Task: estimate the r2SCAN result for amorphous Ga18Sb32Te50 (remark: a learned potential made the glass).
Answer: ε(0) 29.9

Q: What does r2SCAN give for amorphous B59N30H11 (ρ = 1.821 g/cm³) (remark: a learned potential made the glass)?
A: The ε(0) is 5.71.

Task: estimate the r2SCAN result for amorphous Ge26Se45Te29 (remark: a learned potential made the glass).
Answer: ε(0) 13.8

Q: What does r2SCAN give for amorphous 85.7ZrO2·14.3La2O3 (remark: a learned potential made the glass)?
A: The ε(0) is 22.9.